Compound  Space group  Method  Result
AlGa$_{5}$P$_{4}$As$_{2}$  P3m1  PET-MAD-S 1.6 (machine-learned potential)  C44 37.64 GPa; Hill-averaged Poisson ratio 0.241; empirically predicted hardness H$_{V}$ 6.858 GPa; longitudinal wave speed c$_{L}$ in a polycrystal 5.620 km s⁻¹; v$_{t}$ (polycrystal) 3.281 km s⁻¹; elastic-constant Debye temperature T$_{D}$ 390.8 K
Rb$_{2}$CsAs  Fm$\bar{3}$m  SG4  C44 10.56 GPa; Hill-averaged Poisson ratio 0.280; longitudinal wave speed c$_{L}$ in a polycrystal 2.332 km s⁻¹; v$_{t}$ (polycrystal) 1.290 km s⁻¹; elastic-constant Debye temperature T$_{D}$ 126.9 K